Computed values

Task: estimate the PET-OMAD-S (machine-learned potential) result for zirconium platinum silicide (ZrPtSi) (No. 62).
Answer: VRH shear modulus G 93.27 GPa, polycrystalline Young's modulus (Hill) 238.2 GPa, ν (Hill average) 0.277, longitudinal sound speed in the polycrystalline material 5.281 km/s, shear sound speed (polycrystalline) 2.933 km/s and Debye temperature from elastic wave velocities 385.5 K